formula, case, functional, remark, result
α-cristobalite SiO2(101) with 4.9 single silanols per nm², "O atom (bonded to W) of intact adsorbed WOF4, coverage 0.61 per nm²", HSE06 ΔSCF on r²SCAN+rVV10 geometries, "its lab check passed, but had no case like this", "core-level O 1s binding energy (from the vacuum level of the adsorbate-free surface, calibrated to one measured line) 538.39 eV; core-level O 1s binding-energy shift (relative to the substrate's own line) 0.44 eV"
hydroxylated (-111) face of monoclinic-phase HfO2 bearing 2.3 terminal and 2.3 bridging OH groups per square nanometer, "surface O atom (bonded to Hf, and to Hf of the adsorbate; level with the adsorbate-free surface's top heavy atom) beside the adsorbed product of the step O-H* + O-Hf(OMe)3* → (O)2Hf(OMe)2* + MeOH (earlier: Hf(OMe)4 monomer binds at O-H and loses OMe as MeOH), coverage 0.76 per nm²", PBEsol ΔSCF on r²SCAN+rVV10 geometries, "its lab check passed, but had no case like this; the product may have lower forms", "core-level O 1s binding energy (from the vacuum level of the adsorbate-free surface, calibrated to one measured line) 534.69 eV; core-level O 1s binding-energy shift (relative to the substrate's own line) -0.66 eV"
"Si(110), with one H on each top Si atom", "O atom (in C2H5O2; bonded to C, and to Si of the surface) of reacted acetic acid (turned into C2H5O2 (with H from the slab, on Si)), coverage 0.80 per nm²", PBEsol ΔSCF on r²SCAN+rVV10 geometries, other products may be lower, "core-level O 1s binding energy (from the vacuum level of the adsorbate-free surface, calibrated to one measured line) 536.35 eV"
bare amorphous InGaZnO4, "surface O atom (bonded to Ga, and to Si of the adsorbate; 0.5 Å below the adsorbate-free surface's top heavy atom) beside reacted Si2Cl6 (split into Cl5Si2 (on O and Zn) and Cl (on Ga)), coverage 0.86 per nm²", r²SCAN ΔSCF on r²SCAN+rVV10 geometries, "its lab check passed, but had no case like this; one small patch, and a learned potential made the glass; other products may be lower", "core-level O 1s binding energy (from the vacuum level of the adsorbate-free surface, calibrated to one measured line) 537.13 eV; core-level O 1s binding-energy shift (relative to the substrate's own line) 1.09 eV; initial-state part of the O 1s shift (relative to the substrate's own line) 0.34 eV; final-state (screening) part of the O 1s shift (relative to the substrate's own line) 0.75 eV"